With GGA-PBE, we obtain for CuInO2 (space group Pna21) a formation energy of -0.90 eV per atom.

Calculations on MnFeNi2 (space group C2/m) (+1% uniaxial strain along [100]) with GGA-PBE (remark: not the ground state) yield a density of states within about 0.2 eV of the Fermi level of 1.498 states/eV per atom, a mean Fermi velocity of 2.210 10⁵ m/s, a spin polarisation near the Fermi level of 5.25 %, a largest spin moment on one atom of 2.145 μB, an energy relative to the unstrained cell of 0.901 meV/atom and a uniaxial stress, positive in tension of 2.890 GPa.

With GGA-PBE, we obtain for LaAg2 (space group Imma, no. 74) (on the lattice of LaZn2) a density of states within about 0.2 eV of the Fermi level of 0.727 states/eV per atom.

Experiment gives unstrained GaN (zincblende, F-43m) a band gap of 3.3 eV (0 K). Calculations on β-gallium mononitride (+1% biaxial strain in the (110) plane) with HSE06@PBE yield a calculated smallest direct gap of 2.840 eV.